VCoGa2 (Pnma) by DFT-r2SCAN => lead of the lowest order, collinear or not, over parallel spins 52 meV per magnetic atom
NaMn<sub>2</sub>Ge<sub>2</sub> (I4/mmm) by DFT-r2SCAN => lead of the lowest order, collinear or not, over parallel spins 165 meV per magnetic atom